Y2Li3AsP2 [R3m] by r2SCANh -> volume 18 Å³ per atom
Mg3LuRbSe5 [P6_3mc] by r2SCAN+rVV10 -> density 4.42 g/cm³, energy above competing phases 36 meV/atom, cohesive energy 4.07 eV/atom
Ru3ZrSr4O12 [P2_1/c], transition: Curie by r2SCAN linear response -> mean-field Curie temperature by linear response 653 K, Curie-Weiss temperature by linear response 653 K, magnon bandwidth by linear response 293 meV, spin-wave stiffness by linear response 462 meV Å²
CoK2O3 [Cmcm] by r2SCAN+U+rVV10 -> largest atomic moment 2.84 μB, magnetisation 0.00 T, lead of parallel spins over the best other order -332.2 meV per magnetic atom
OsRb2O3 [P6_3/m] by r²SCAN -> density 4.68 g/cm³, cohesive energy 4.45 eV/atom
Li4SnS4 [Fmm2] by PBEsol -> volume 20 Å³ per atom
NbCsTe3 [Pnna] by r2SCAN+rVV10 -> magnetic moment 0.0 μB per atom
BiPdMn [F-43m] by r²SCAN -> largest atomic moment 4.28 μB, magnetisation 0.78 T, size of the spin polarisation at Fermi level 19 %, lead of parallel spins over the best other order 96 meV per magnetic atom